WC run on niobium diphosphide in Immm, No. 71 finished: calculated band gap = 0.00 eV
rev-vdW-DF2 run on Zr2CdZn6 in P6/mmm, No. 191 (remark: doubtful: it includes the strain energy of another functional's geometry) finished: energy of formation = -0.20 eV per atom
BLYP run on Ag5Ge in C2/m finished: density of states within about 0.2 eV of the Fermi level = 0.330 states/eV per atom
MACE-MPA-0+D3(BJ) (machine-learned potential) run on ethanedinitrile in Pbca, No. 61, pressure: 4 GPa (remark: doubtful: it relaxed to a cell whose proportions differ from the given one's by over 8%) finished: volume = 13.1 Å³ per atom
DFT-PBEsol run on Mn3CoSn8 in P422, No. 89 (remark: doubtful) finished: bulk modulus = 94 GPa
r2SCAN50 run on MgZn2Hg2Te5 in Imm2 finished: volume = 31.5 Å³ per atom
BEEF-vdW run on Cs2AuCl in Cmcm, -1.2% biaxial strain in the (001) plane (remark: doubtful: it relaxed to a cell whose proportions differ from the given one's by over 8%) finished: volume = 46.5 Å³ per atom
AM05 run on BaCuBi in P-6m2, No. 187 finished: lowest optical phonon at the zone centre (negative if imaginary) = 72.41 cm⁻¹